(V_O + H) complex near the SiO₂/Si₀.₂₅Ge₀.₇₅(001) interface, Si₀.₂₅Ge₀.₇₅ relaxed, distance from interface 1 into the amorphous SiO₂: 0.0 Å by HISS (remark: one site in one model; not checked against measurements) -> binding energy (positive if bound) relative to a free H atom (charge 0 before and after) 1.07 eV, binding energy (positive if bound) relative to a free H atom (charge -1 before and after) 4.33 eV, binding energy (positive if bound) relative to a free H atom (Fermi level at the VBM of Si0.25Ge0.75) 1.71 eV, binding energy (positive if bound) relative to a free H atom (Fermi level at mid-gap of Si0.25Ge0.75) 1.20 eV, binding energy (positive if bound) relative to a free H atom (Fermi level at the CBM of Si0.25Ge0.75) 1.75 eV
Zn on Ga's site with added H near the interface of Al2O3 on GaN(0001), 3.4 Å into the GaN from interface 1, the Ga face, (0001), of GaN against Al2O3 by HISS (remark: one site in one model; not checked against measurements) -> binding energy (positive if bound) relative to a free H atom (charge 0 before and after) 4.17 eV, binding energy (positive if bound) relative to a free H atom (Fermi level at the VBM of GaN) 4.17 eV, binding energy (positive if bound) relative to a free H atom (Fermi level at mid-gap of GaN) 2.67 eV, binding energy (positive if bound) relative to a free H atom (Fermi level at the CBM of GaN) 0.64 eV
N_O + H near the interface of amorphous Al₂O₃ on amorphous InGaZnO₄, distance from interface 2 into the amorphous InGaZnO₄: 6.6 Å by r²SCAN (remark: one site in one model; includes a wider rearrangement of the stack; an unsure charge correction; the passivant doesn't stay bonded at the defect; its depth differs with its charge; not checked against measurements) -> binding energy (positive if bound) relative to a free H atom (Fermi level at the VBM of amorphous InGaZnO4) 4.75 eV, binding energy (positive if bound) relative to a free H atom (Fermi level at mid-gap of amorphous InGaZnO4) 3.99 eV
an O vacancy with added H near the interface of amorphous HfO2 on amorphous InGa3Zn2O8, 2.0 Å into the amorphous HfO2 from interface 1 by r²SCAN (remark: one site in one model; includes a wider rearrangement of the stack; a lower structure may be missing; the passivant doesn't stay bonded at the defect; its depth differs with its charge; not checked against measurements) -> binding energy (positive if bound) relative to a free H atom (Fermi level at the VBM of amorphous InGa3Zn2O8) 4.67 eV, binding energy (positive if bound) relative to a free H atom (Fermi level at mid-gap of amorphous InGa3Zn2O8) 3.82 eV, binding energy (positive if bound) relative to a free H atom (Fermi level at the CBM of amorphous InGa3Zn2O8) 2.96 eV
a Ga vacancy with added H near the interface of SiO2 on the polar faces of GaN, 3.3 Å into the GaN from interface 1, the Ga face, (0001), of GaN against SiO2 by HISS (remark: one site in one model; a broken-symmetry spin state; not checked against measurements) -> binding energy (positive if bound) relative to a free H atom (charge +1 before and after) 4.79 eV
V on Si's site with added H near the interface of nitrided SiO2 on the polar faces of 4H-SiC, 3.1 Å into the 4H-SiC from interface 1 (4H-SiC Si face (0001), SiO₂ nitrided) by HSE06 (remark: one site in one model; not checked against measurements) -> binding energy (positive if bound) relative to a free H atom (charge +1 before and after) 2.06 eV, binding energy (positive if bound) relative to a free H atom (charge 0 before and after) 1.51 eV, binding energy (positive if bound) relative to a free H atom (charge -1 before and after) 0.96 eV, binding energy (positive if bound) relative to a free H atom (Fermi level at the VBM of 4H-SiC) 2.74 eV, binding energy (positive if bound) relative to a free H atom (Fermi level at mid-gap of 4H-SiC) 1.51 eV, binding energy (positive if bound) relative to a free H atom (Fermi level at the CBM of 4H-SiC) 1.77 eV
N on O's site with added H near the interface of amorphous SiO2 on amorphous InGaZnO4, 6.3 Å into the amorphous InGaZnO4 from interface 2 by r²SCAN (remark: one site in one model; includes a wider rearrangement of the stack; an unsure charge correction; the passivant doesn't stay bonded at the defect; not checked against measurements) -> binding energy (positive if bound) relative to a free H atom (charge +3 before and after) 3.37 eV
V_O+H near the a-Al₂O₃/SnO(001) interface, at a depth of 2.7 Å in the SnO from interface 1 by r²SCAN+rVV10 (remark: one site in one model; includes a wider rearrangement of the stack; the passivant doesn't stay bonded at the defect; not checked against measurements) -> binding energy (positive if bound) relative to a free H atom (charge +2 before and after) 2.17 eV